Computed values

r²SCAN with HSE06's shift predicts that amorphous B-Si-Y-O (cation ratio B:Si:Y = 61:23:16) (remark: a learned potential made the glass) has a theoretical Tauc bandgap Eg of 6.955 eV and a refractive index at 633 nm of 1.600.
r²SCAN with HSE06's shift predicts that amorphous Si32.9Y4.8Al2.4O26.3N33.5 (remark: a learned potential made the glass) has a theoretical Tauc bandgap Eg of 4.638 eV and a refractive index at 633 nm of 1.897.
r²SCAN with HSE06's shift gives amorphous germanium-tellurium-selenium (44 at.% Ge, 29 at.% Te and 27 at.% Se) (remark: a learned potential made the glass; this method failed a lab check: Tauc gap, between like materials) a theoretical Tauc bandgap Eg of 0.554 eV.
r²SCAN with HSE06's shift gives amorphous silicon-tellurium-selenium (25 at.% Si, 15 at.% Te and 60 at.% Se) (remark: a learned potential made the glass; this method failed a lab check: Tauc gap, between like materials) a theoretical Tauc bandgap Eg of 1.684 eV.
r²SCAN with HSE06's shift predicts that amorphous Hf-Al-La-O (cation ratio Hf:Al:La = 45:33:22) (remark: a learned potential made the glass) has a theoretical Tauc bandgap Eg of 5.689 eV and a refractive index at 633 nm of 1.966.
r²SCAN with HSE06's shift predicts that amorphous (Hf0.6Ti0.4)O2 (remark: a learned potential made the glass) has a theoretical Tauc bandgap Eg of 4.300 eV and a refractive index at 633 nm of 2.201.
r²SCAN with HSE06's shift predicts that amorphous Hf54Sr25Nb21 oxide (remark: a learned potential made the glass) has a theoretical Tauc bandgap Eg of 4.748 eV and a refractive index at 633 nm of 1.991.
r²SCAN with HSE06's shift predicts that amorphous Ta-Y-Zr-O (cation ratio Ta:Y:Zr = 54:29:17) (remark: a learned potential made the glass) has a theoretical Tauc bandgap Eg of 4.943 eV and a refractive index at 633 nm of 2.099.
r²SCAN with HSE06's shift gives amorphous La-Si-Zr-O (cation ratio La:Si:Zr = 41:40:19) (remark: a learned potential made the glass) a theoretical Tauc bandgap Eg of 5.790 eV and a refractive index at 633 nm of 1.891.
r²SCAN with HSE06's shift predicts that amorphous Hf18.5La10.7Zr7.8O52.4N10.7 (remark: a learned potential made the glass) has a theoretical Tauc bandgap Eg of 3.892 eV and a refractive index at 633 nm of 2.238.
r²SCAN with HSE06's shift predicts that amorphous B-Mg-Si-O (cation ratio B:Mg:Si = 57:31:12) (remark: a learned potential made the glass) has a theoretical Tauc bandgap Eg of 6.713 eV and a refractive index at 633 nm of 1.551.
r²SCAN with HSE06's shift predicts that amorphous Al-Hf-Si-O (cation ratio Al:Hf:Si = 71:18:11) (remark: a learned potential made the glass) has a theoretical Tauc bandgap Eg of 6.117 eV and a refractive index at 633 nm of 1.740.
r²SCAN with HSE06's shift predicts that amorphous Si-Al-B-Ba-O (cation ratio Si:Al:B:Ba = 52:30:10:8) (remark: a learned potential made the glass) has a theoretical Tauc bandgap Eg of 6.609 eV and a refractive index at 633 nm of 1.545.
r²SCAN with HSE06's shift gives amorphous La40Ta36Nb24 oxide (remark: a learned potential made the glass) a theoretical Tauc bandgap Eg of 4.716 eV and a refractive index at 633 nm of 2.072.
r²SCAN with HSE06's shift gives amorphous arsenic-tellurium-selenium (29 at.% As, 16 at.% Te and 55 at.% Se) (remark: a learned potential made the glass; this method failed a lab check: Tauc gap, between like materials) a theoretical Tauc bandgap Eg of 1.263 eV.
r²SCAN with HSE06's shift predicts that amorphous Al-Ta-Hf-O (cation ratio Al:Ta:Hf = 65:28:7) (remark: a learned potential made the glass) has a theoretical Tauc bandgap Eg of 5.012 eV and a refractive index at 633 nm of 1.819.
r²SCAN with HSE06's shift predicts that amorphous (Si0.84Ge0.16)O2 (remark: a learned potential made the glass) has a theoretical Tauc bandgap Eg of 6.264 eV and a refractive index at 633 nm of 1.501.
r²SCAN with HSE06's shift predicts that amorphous Ge12Te70Se18 (remark: a learned potential made the glass; this method failed a lab check: Tauc gap, between like materials) has a theoretical Tauc bandgap Eg of 0.721 eV.
r²SCAN with HSE06's shift gives amorphous Si36.4Ca3.6O27N33 (remark: a learned potential made the glass) a theoretical Tauc bandgap Eg of 5.178 eV and a refractive index at 633 nm of 1.823.
r²SCAN with HSE06's shift predicts that amorphous Si90Ba10 oxide (remark: a learned potential made the glass) has a theoretical Tauc bandgap Eg of 6.745 eV and a refractive index at 633 nm of 1.511.
r²SCAN with HSE06's shift gives amorphous Ti/Al-doped SiO2 (7 cation % Ti and 5 cation % Al) (remark: a learned potential made the glass) a theoretical Tauc bandgap Eg of 4.923 eV and a refractive index at 633 nm of 1.505.
r²SCAN with HSE06's shift gives amorphous Ta-Al-Ba-O (cation ratio Ta:Al:Ba = 71:18:11) (remark: a learned potential made the glass) a theoretical Tauc bandgap Eg of 4.829 eV and a refractive index at 633 nm of 1.983.
r²SCAN with HSE06's shift gives amorphous Zr-Al-Ta-O (cation ratio Zr:Al:Ta = 75:18:7) (remark: a learned potential made the glass) a theoretical Tauc bandgap Eg of 5.054 eV and a refractive index at 633 nm of 2.141.
r²SCAN with HSE06's shift gives amorphous Si23.8B7.5Zr4.3O58.7N5.8 (remark: a learned potential made the glass) a theoretical Tauc bandgap Eg of 5.834 eV and a refractive index at 633 nm of 1.581.
r²SCAN with HSE06's shift predicts that amorphous IGTO (Sn:Ga:In = 77:12:11) (remark: a learned potential made the glass) has a theoretical Tauc bandgap Eg of 2.232 eV and a refractive index at 633 nm of 2.070.
r²SCAN with HSE06's shift gives amorphous germanium-antimony-tellurium (17 at.% Ge, 29 at.% Sb and 54 at.% Te) (remark: a learned potential made the glass; this method failed a lab check: Tauc gap, between like materials) a theoretical Tauc bandgap Eg of 0.491 eV.
r²SCAN with HSE06's shift predicts that amorphous Hf-Al-Ti-Ta-O (cation ratio Hf:Al:Ti:Ta = 31:29:26:14) (remark: a learned potential made the glass) has a theoretical Tauc bandgap Eg of 4.364 eV and a refractive index at 633 nm of 2.089.
r²SCAN with HSE06's shift predicts that amorphous Ge39Te33Se28 (remark: a learned potential made the glass; this method failed a lab check: Tauc gap, between like materials) has a theoretical Tauc bandgap Eg of 0.800 eV.
r²SCAN with HSE06's shift gives amorphous Hf-Al-La-Ti-O (cation ratio Hf:Al:La:Ti = 31:30:20:19) (remark: a learned potential made the glass) a theoretical Tauc bandgap Eg of 4.711 eV and a refractive index at 633 nm of 2.009.
r²SCAN with HSE06's shift predicts that amorphous Si95B5 oxynitride with 80% N (remark: a learned potential made the glass) has a theoretical Tauc bandgap Eg of 4.571 eV and a refractive index at 633 nm of 1.951.
r²SCAN with HSE06's shift predicts that amorphous germanium-arsenic-selenium-sulfur (10 at.% Ge, 15 at.% As, 69 at.% Se and 6 at.% S) (remark: a learned potential made the glass; this method failed a lab check: Tauc gap, between like materials) has a theoretical Tauc bandgap Eg of 1.776 eV.
r²SCAN with HSE06's shift predicts that amorphous B-Si-Al-Ti-O (cation ratio B:Si:Al:Ti = 40:24:23:13) (remark: a learned potential made the glass) has a theoretical Tauc bandgap Eg of 4.753 eV and a refractive index at 633 nm of 1.603.